Simulation summary

formula  symmetry  theory  D_calc [g/cm^3]  energy relative to competing phases [meV per atom]  atomisation energy per atom [eV per atom]  density of states at the Fermi energy [per eV per atom]
tetragonal Mn5TcCr4H10  P4/m, #83  r²SCAN  6.29  28  3.00  0.27
triclinic Sn3CrP4  P-1, #2  r2SCAN+rVV10  5.38  88  3.66  0.27